{"formula": "tetragonal LaGa2Al2", "sg": "I4/mmm", "case": "Ba-for-La substitution (Ba_La), substituted fraction x = 1/9", "xc": "DFT (r2SCAN)", "DOS near E_F (about ±0.4 eV) [states/eV per atom]": 0.416}
{"formula": "monoclinic La6NO5", "sg": "C2/m", "xc": "BEEF-vdW", "DOS near E_F (about ±0.4 eV) [states/eV per atom]": 0.483}
{"formula": "tetragonal Pt2CuAl", "sg": "P4/mmm", "case": "Mn-for-Cu substitution (Mn_Cu), doped with 25% manganese", "xc": "WC", "DOS near E_F (about ±0.4 eV) [states/eV per atom]": 0.255, "spin polarisation in the vicinity of the Fermi level [%]": -19.70, "total magnetization of the cell [μ_B]": 4.122, "maximum spin magnetic moment on a single atom [μ_B]": 3.522}
{"formula": "trigonal La3Pd2CuIn3", "sg": "P31m", "case": "neutral Pd-on-In antisite defect (Pd_In), 27-atom supercell", "xc": "r²SCAN+SOC", "DOS near E_F (about ±0.4 eV) [states/eV per atom]": 0.578}
{"formula": "orthorhombic YPtSi", "sg": "Pnma", "case": "neutral Pt vacancy (V_Pt), 24-atom supercell", "xc": "DFT-PBEsol", "DOS near E_F (about ±0.4 eV) [states/eV per atom]": 0.451}
{"formula": "Au5In6Sb4", "sg": "P1", "case": "neutral Au vacancy (site 5 of 5), 30-atom cell", "xc": "DFT-PBEsol", "DOS near E_F (about ±0.4 eV) [states/eV per atom]": 0.400}
{"formula": "trigonal ordered NbMoS1.5Se2.5", "sg": "P3m1", "case": "Sb-for-Se substitution (Sb_Se) (site 2 of 5), substituted fraction x = 1/15", "xc": "r²SCAN+rVV10", "DOS near E_F (about ±0.4 eV) [states/eV per atom]": 0.568}
{"formula": "cubic Zr4Co7Ge6", "sg": "Im-3m", "xc": "vdW-DF-C09", "DOS near E_F (about ±0.4 eV) [states/eV per atom]": 0.560}
{"formula": "monoclinic ordered Hf0.25Ti0.75N", "sg": "C2/m", "case": "Zr-for-Ti substitution (Zr_Ti) (site 2 of 3), substituted fraction x = 1/18", "xc": "hybrid DFT (HSE06)", "DOS near E_F (about ±0.4 eV) [states/eV per atom]": 0.327}
{"formula": "trigonal NbTi5C6", "sg": "P-3m1", "xc": "DFT (r2SCAN)", "DOS near E_F (about ±0.4 eV) [states/eV per atom]": 0.199}
{"formula": "Ta3IrRh2", "sg": "P4/mmm", "xc": "r²SCAN+SOC", "DOS near E_F (about ±0.4 eV) [states/eV per atom]": 0.746}
{"formula": "hexagonal Mo4InGeC2", "sg": "P-6m2", "case": "Cl-for-C substitution (Cl_C), substituted fraction x = 1/8", "xc": "rev-vdW-DF2", "DOS near E_F (about ±0.4 eV) [states/eV per atom]": 0.576}
{"formula": "monoclinic MnFePt2Ni4", "sg": "C2/m", "xc": "r²SCAN+rVV10", "DOS near E_F (about ±0.4 eV) [states/eV per atom]": 0.858, "spin polarisation in the vicinity of the Fermi level [%]": -56.63, "maximum spin magnetic moment on a single atom [μ_B]": 3.705}
{"formula": "monoclinic YAg9Bi2", "sg": "C2/m", "xc": "DFT-PBEsol", "DOS near E_F (about ±0.4 eV) [states/eV per atom]": 0.446}
{"formula": "monoclinic La5Ga2", "sg": "C2/c", "xc": "TASK", "DOS near E_F (about ±0.4 eV) [states/eV per atom]": 0.899}
{"formula": "tetragonal CoNi2Cu", "sg": "P4/mmm", "case": "neutral Co vacancy (V_Co), 32-atom supercell", "xc": "DFT (r2SCAN)", "DOS near E_F (about ±0.4 eV) [states/eV per atom]": 0.838, "spin polarisation in the vicinity of the Fermi level [%]": -64.66, "total magnetization of the cell [μ_B]": 23.21, "maximum spin magnetic moment on a single atom [μ_B]": 2.082}